DFT results

## Nb2Ga3Al3 (space group P-4m2), Zr substituting for Nb, 1 in 8
DFT (r2SCAN) results
lattice constant a: 3.816 Å
lattice constant c: 8.632 Å
mean distance from the doped site to its 12 nearest neighbours: 2.843 Å
change in volume per atom: 1.179 %